Calculated properties

gaseous WHCl2, name: dichlorohydridotungsten by ωB97X-D3(BJ) → W-H distance 1.718 Å, W-Cl distance (center to ligand) 2.253 Å, Cl-W-Cl angle 128 degrees, Cl-W-H angle 116 degrees
transition state of the gas-phase protolysis WH2Cp2 + HCl → WHCp2Cl + H2, singlet reaction channel by ωB97X-D3(BJ) → W-H distance (breaking bond) 2.34 Å, W-H Mayer bond order (breaking bond) 0.18, H-Cl distance (breaking bond) 2.19 Å, H-Cl Mayer bond order (breaking bond) 0.05, W-Cl distance (forming bond) 3.13 Å, W-Cl Mayer bond order (forming bond) 0.46